Simulation summary

In the lab, Lu2Si2O7 (C2/m) shows a refractive index of 1.74 (Ce-doped). When Lu2Si2O7 (C2/m) (at 4 GPa) is calculated with GGA-PBEsol, the lowest Γ-point phonon frequency excluding acoustic modes (imaginary reported as negative) is 88.14 1/cm, the mean high-frequency relative permittivity is 3.343 and the mean long-wavelength refractive index is 1.828.
When CsMg$_{4}$Sb$_{3}$ (P4/mmm) is calculated with GGA-PBEsol, the conduction-band effective mass is 0.34 m₀.